Calculated properties

Mg on Si's site in beta-Si3N4 (P63/m) (charge 0, Cs symmetry, local vibrational mode: the 3rd highest of 6, mostly of atoms other than the defect's Mg, in a phonon gap) was studied in DFT-r2SCAN (remark: its lab check passed, but had no case like this; a nearby empty level may soften the modes too much), where its harmonic vibrational frequency equals 828 cm-1, its vibrational frequency in the harmonic approximation with magnesium-26 rather than magnesium-24 in the defect center equals 827 cm-1 and its harmonic wavenumber after ¹⁴N → ¹⁵N isotope substitution at an N site 1.92 Å from the defect Mg atom equals 812 cm-1.